When Ga$_5$As$_4$Sb (space group I$\bar{4}$m2, No. 119) is calculated with DFT-PBEsol, the ΔE$_f$ is -0.26 eV per atom.

We ran DFT-PBEsol on Ti$_2$CrN (space group R$\bar{3}$m, No. 166) (using the Zr$_2$CrN cell parameters) (remark: without LO-TO splitting) and found that its highest phonon wavenumber at q = 0 (without LO–TO splitting) is 476 cm-1.

We ran PET-OMat-S (machine-learned potential) on In$_5$P$_4$Sb (space group R3m, No. 160) and found that its polycrystalline shear modulus in the Voigt-Reuss-Hill approximation is 26.07 GPa, its E$_{VRH}$ is 66.81 GPa, its elastic stiffness coefficient c$_{11}$ is 88.97 GPa, its elastic stiffness coefficient c$_{12}$ is 32.70 GPa, its elastic stiffness coefficient c$_{13}$ is 28.56 GPa and its elastic stiffness coefficient c$_{33}$ is 101.0 GPa.

When Ac$_2$YTl$_3$Te$_6$ (space group C2/m, No. 12) (+2% (010) biaxial strain) is calculated with DFT-PBEsol, the cell volume per atom is 37.5 Å3/atom.